## Ti4HfC5 (I4/mmm, No. 139)
PET-MAD-S 1.6 (machine-learned potential) results
remark: without LO-TO splitting
highest optical phonon frequency at Γ: 654 cm-1

## Nb6NiAu (Pm-3), neutral Au vacancy, 32-atom cell, from the pure elements
GAM results
remark: doubtful: it includes the strain energy of another functional's geometry
formation energy E_f: 4.14 eV

## In4P2AsSb (P-4m2, No. 115), neutral As_P, 32-atom cell, from the pure elements
PET-OMAD-S (machine-learned potential) results
formation energy E_f: -0.03 eV

## LuSb2O4Cl (P4/mmm, No. 123), S_O, 1 in 16
HSE06 results
remark: doubtful: the cells may differ in a second way, such as a distortion that only some of them made, so their differences needn't come from the stated change
calculated largest gap near E_F: 3.330 eV
calculated occupied-unoccupied gap: 3.330 eV